{"compound": "LaRhAs2", "space_group": "R-3m", "method": "r²SCAN", "resistivity–mean free path product along the worst axis [×10⁻¹⁶ Ω m²]": 378}